First-principles data

Compound & Space group & System & Functional & Remark & Total energy referenced to the ferromagnetically initialised calculation [meV per V atom] \\
\hline
NbVS2Se2 & P-3m1 & no spin & LDA (VWN) & doubtful: it includes the strain energy of another functional's geometry & -30.91 \\
CdI2-type vanadium(IV) telluride & - & no spin & PBEsol & doubtful: it includes the strain energy of another functional's geometry & 40.74 \\